First-principles data

Crystal; Space group; System; Method; Remark; Energy relative to the FM-initialized state [meV per Mn atom]
hexagonal Mn3W2Si; P6_3/mmc; spins alternating (0001) planes; DFT (r2SCAN); doubtful: it includes the strain energy of another functional's geometry; -17.99
tetragonal Mn2LaNaO6; P4/mmm; no spin; DFT (LDA); doubtful: it includes the strain energy of another functional's geometry; 282.0
cubic ordered Mn3In0.5Ga0.5C; Fm-3m; no spin; DFT (LDA); doubtful: it includes the strain energy of another functional's geometry; 85.59
C15 ZrMn2; Fd-3m; spins alternating (001) planes; DFT (r2SCAN); doubtful: it includes the strain energy of another functional's geometry; -129.8
tetragonal MnSr2O3Cl; P4/nmm; spins alternating (100) planes; rSCAN; doubtful: it includes the strain energy of another functional's geometry; 13.28
L12 Zn3Mn; Pm-3m; no spin; RPBE; doubtful: it includes the strain energy of another functional's geometry; 669.3
Mn2OS; R-3m; no spin; PBE+U; doubtful: it includes the strain energy of another functional's geometry; 4080
hexagonal Sn6Mn6Mg; P6/mmm; spins alternating (10-11) planes; DFT-PBE; doubtful: it includes the strain energy of another functional's geometry; 75.52
hexagonal MnBaS3; P6_3/mmc; spins alternating (0001) planes; DFT-PBEsol; doubtful: it includes the strain energy of another functional's geometry; -58.11
cubic Mn2MgSe4; Fd-3m; spins alternating (001) planes; DFT-PBE; doubtful: it includes the strain energy of another functional's geometry; -224.1
InMnO3; P63/mmc; no spin; DFT-PBE; doubtful: it includes the strain energy of another functional's geometry; 1473
orthorhombic Mn2YGeC; Cmcm; no spin; DFT (LDA); doubtful: it includes the strain energy of another functional's geometry; -0.07